When HfTa2N (P4/nmm, no. 129) is calculated with PET-OMAD-S (machine-learned potential), the bulk modulus is 202 GPa.
We ran DFT-r2SCAN on In3B2Sb5 (C2/m, no. 12) and found that its avg. NN distance at the B site (6 neighbors) is 2.545 Å.